Ba3ZrTa2O9 in P4/mmm / GGA-PBEsol / DOS near E_F (about ±0.4 eV) 0.188 states/eV per atom
hexagonal YZnSn in P63/mmc, No. 194, Bi incorporated on the Sn sublattice, substitution level 1/12 / r²SCAN / DOS near E_F (about ±0.4 eV) 0.221 states/eV per atom
Cu2CdSiS2Te2 in Fmm2, Sb substituting for Te, 1 in 8 / HSE / calculated largest spacing between adjacent energy levels near the Fermi level 0.619 eV / calculated electronic gap between occupied and empty levels 0.000 eV
tetragonal Sr3Mg3CdLa in I4mm, No. 107 / GGA-PBEsol / cell volume per atom 32.8 Å3/atom
Hf3Ta4C7 in C2/m, neutral Ta vacancy (site 2 of 2), 42-atom cell / r²SCAN / DOS near E_F (about ±0.4 eV) 0.194 states/eV per atom
orthorhombic HfRuSi in Pnma, No. 62, (010) facet, d_slab = 6.1 Å / GGA-PBEsol / DOS near E_F (about ±0.2 eV) 0.647 states/eV per atom
monoclinic HfNi2Te3 in C2/m, No. 12 / PBEsol+DMFT / calculated E_gap 0.00 eV
monoclinic K2CeCuAgS4 in Cm, No. 8 / r²SCAN / ΔH_f -1.34 eV per atom
monoclinic Mg3SeTe2 in Cc, No. 9 / LAK / calculated direct gap E_g,dir 3.243 eV
Ti4Fe3Ir in P4/mmm / GGA-PBEsol / DOS near E_F (about ±0.4 eV) 0.736 states/eV per atom / spin polarization near E_F 22.44 % / highest spin magnetic moment among all atomic sites 0.423 μ_B
tetragonal YNb2Ru3 in P4/mmm, No. 123, (110) facet, d_slab = 4.4 Å / GGA-PBEsol / work function φ 4.03 eV
orthorhombic SrSnO3 in Pnma, Lu substituting for Sr, 1 in 8 / PBEsol+D3 (remark: doubtful: it includes the strain energy of another functional's geometry) / ΔE_sub -0.63 eV
monoclinic In3Al4As4Sb3 in Cm, No. 8, Ge incorporated on the Al sublattice (site 4 of 4), substitution level 1/12 / r²SCAN / lattice parameter a 7.451 angstrom / cell parameter along the b axis 4.302 angstrom / unit-cell parameter c 24.69 angstrom / mean dopant-site bond length (CN = 4) 2.685 angstrom / ΔV/V (per-atom volumes) 0.631 %
cubic RbKHgTe in F-43m, No. 216, Li incorporated on the K sublattice, substitution level 1/8 / GGA-PBEsol / ΔE_sub 0.46 eV
trigonal MgZn2F6 in P-31m, No. 162, (10-10) facet, d_slab = 4.4 Å / HSEsol / E_vac − E_VBM 9.22 eV
V3Co in Pm-3n, Li substituting for Co, 1 in 8 / r²SCAN / ΔE_sub 2.62 eV